DFT results

Q: What does HSE06 on r2SCAN geometries give for an O atom (bonded to 1 In and 2 Ga; 3.08 Å from the defect) at interstitial H (charge -1; as H on metal; nearest metals Ga at 1.5 Å, Ga at 2.5 Å, Ga at 3.0 Å, Ga at 3.1 Å and Ga at 3.3 Å) in amorphous In-Ga oxide (In:Ga = 1:2) (remark: such values missed their lab check; a learned potential made the glass; usually not the lowest form at this charge)?
A: The C_Q(¹⁷O) is 5.81 MHz.

Task: estimate the LAK on r2SCAN geometries result for an O atom (bonded to 3 In and 1 Zn; to 2 In and 1 Zn without the defect; 2.91 Å from the defect) at an O vacancy holding two H (charge 0; as two H on metals; the missing O was bonded to 4 In; nearest metals In at 1.7 Å, In at 2.4 Å, In at 2.4 Å, In at 2.8 Å and Zn at 3.7 Å) in non-crystalline In-Zn oxide of metal composition In:Zn = 2:1 (remark: such values missed their lab check; a learned potential made the glass; includes a lasting rearrangement of the glass).
Answer: C_Q(¹⁷O) -2.09 MHz

Q: What does r²SCAN give for an O atom (bonded to 1 In and 2 Ga; 3.79 Å from the defect) at an O vacancy (charge 0; the missing O was bonded to 1 In and 2 Ga; nearest metals Ga at 1.3 Å, Ga at 1.8 Å, In at 2.4 Å, Ga at 3.3 Å and Ga at 3.6 Å) in amorphous In-Ga oxide (In:Ga = 1:5) (remark: such values missed their lab check; a learned potential made the glass)?
A: The C_Q(¹⁷O) is 5.69 MHz and the EFG asymmetry parameter η is 0.29.

Task: estimate the LAK on r2SCAN geometries result for an O atom (bonded to 3 Ga; 3.31 Å from the defect) at an O vacancy (charge +2; the missing O was bonded to 3 Ga; nearest metals Ga at 1.8 Å, Ga at 2.0 Å, Ga at 2.4 Å, Ga at 3.2 Å and Ga at 3.2 Å) in non-crystalline Ga-Zn oxide of metal composition Ga:Zn = 5:1 (remark: such values missed their lab check; a learned potential made the glass).
Answer: C_Q(¹⁷O) 4.85 MHz

Task: estimate the r²SCAN result for an O atom (bonded to 3 In and 1 Ga; 3.98 Å from the defect) at interstitial H (charge +1; as a hydroxyl; nearest metals In at 2.7 Å, In at 2.7 Å, In at 2.8 Å, Ga at 3.0 Å and Ga at 3.4 Å) in non-crystalline In-Ga oxide of metal composition In:Ga = 1:1 (remark: such values missed their lab check; a learned potential made the glass).
Answer: C_Q(¹⁷O) -2.52 MHz and EFG asymmetry parameter η 0.87

Q: What does LAK on r2SCAN geometries give for an O atom (bonded to 1 In and 2 Ga; 3.41 Å from the defect) at interstitial H (charge +1; as a hydroxyl; nearest metals Ga at 2.4 Å, In at 2.5 Å, In at 2.8 Å, In at 2.9 Å and In at 3.0 Å) in amorphous In-Ga-Zn oxide (In:Ga:Zn = 3:2:1) (remark: such values missed their lab check; a learned potential made the glass)?
A: The C_Q(¹⁷O) is 4.61 MHz.

Q: What does r²SCAN give for an O atom (bonded to 2 Ga and 1 Zn; 3.13 Å from the defect) at interstitial H (charge -1; as a hydroxyl; nearest metals Ga at 2.4 Å, Zn at 2.6 Å, In at 2.8 Å, Ga at 3.0 Å and Ga at 3.1 Å) in amorphous indium gallium zinc oxide with an atomic ratio of In:Ga:Zn = 2:3:1 (remark: such values missed their lab check; a learned potential made the glass; metals trap two of the electrons, and in HSE06 such forms are almost never as stable as charge +1; includes a lasting rearrangement of the glass)?
A: The C_Q(¹⁷O) is 4.96 MHz and the EFG asymmetry parameter η is 0.61.

Task: estimate the LAK on r2SCAN geometries result for an O atom (bonded to 3 Ga at 1.89 to 1.95 Å) in amorphous Ga2O3 (defect-free, quenched sample 8) (remark: such values missed their lab check; a learned potential made the glass).
Answer: C_Q(¹⁷O) 5.53 MHz